Calculated properties

rev-vdW-DF2 gives Lu(NO2)Cl2 (P-1, No. 2) a net magnetic moment μ of 0.00 Bohr magnetons per atom. r²SCAN predicts that MgThN2 (P3m1) has a net magnetic moment μ of 0.00 Bohr magnetons per atom. r²SCAN predicts that Pb2ZnTeO6 (R-3, No. 148) has a net magnetic moment μ of 0.00 Bohr magnetons per atom. r2SCAN, of the electrons alone, at long wavelengths gives RbYTe2 (P63/mmc) a n_max − n_min of 0.329 and an index of refraction of 2.406. HSE gives HoCu3Cl6 (R3, No. 146) (remark: 4f levels left out) a calculated electronic band gap of 4.39 eV. r²SCAN predicts that SrMg2Ge2 (I4/mmm, No. 139) has a formation energy from the elements of -0.53 eV/atom. r²SCAN predicts that Na3Y(BO3)2 (P2_1/c, No. 14) has a formation energy from the elements of -2.67 eV/atom. r2SCAN+rVV10 gives HgW2S4 (P-6m2, No. 187) a D_calc of 7.28 g/cm³, an energy relative to competing phases of 66 meV/atom and a cohesive energy (E_coh) of 4.98 eV/atom.